{"compound": "Co substituting for Cu at the coincidence interface of Al-terminated θ-CuAl2(001) with Ta-terminated WC-type TaN(0001)", "system": "one solute atom per 1.08 nm², matched at 3:15 surface cells, rotated by 15°, TaN strained by 0.1% and -3.7%", "method": "PBEsol", "remark": "the same calculation in r2SCAN missed its lab check; an idealized interface, with no sites tried inside the TaN; the conductor would break within itself first; the fracture surfaces are metastable", "change in Griffith work of interfacial separation per solute atom (Rice-Wang, negative if embrittling), solute on the CuAl₂ fracture surface [eV]": 0.16}
{"compound": "the aqueous cleavage of the Si-N bond of Si(NH2)(OH)2-NH2 (a cluster model of silicon nitride) by F⁻ with NH4⁺", "system": "3 further explicit waters, etchant at 1 mol/L, its parts already together, associative path", "method": "DLPNO-CCSD(T)/CBS//B3LYP-D4 plus ωB97M-V/SMD solvation", "remark": "this method missed its lab check", "ΔG of the reactant complex vs. separated reactants (25 °C) [kJ mol⁻¹]": 27.3, "ΔG‡(TS1) vs. separated reactants (Si–F formation, 25 °C) [kJ mol⁻¹]": 46.1, "Gibbs energy change from the separated reactants to the first intermediate (adduct) at 25 °C [kJ mol⁻¹]": 30.5, "ΔG(IM2) relative to isolated reactants (adduct, T = 25 °C) [kJ mol⁻¹]": -19.0, "G(TS3, Si-N breaking) − ΣG(isolated reactants) at 25 °C [kJ mol⁻¹]": 1.1, "relative Gibbs energy of the post-reaction complex (25 °C, separated reactants as zero) [kJ mol⁻¹]": -56.5}